trigonal Mo1 Re1 Se3 Te1 (space group P3m1) by LDA (VWN) → total magnetic moment per atom 0.00 μB per atom
wurtzite SiGe (space group P63mc), -1.2% uniaxial strain along [0001] by GGA-PBE → unit cell dimension a 3.959 angstrom, unit-cell parameter c 6.448 angstrom, mass per unit volume 3.822 g cm⁻³, mean nearest-neighbour (NN) spacing 2.422 angstrom, shortest Si nearest-neighbour distance 2.422 angstrom, maximum distance from Si to its first-shell neighbors 2.424 angstrom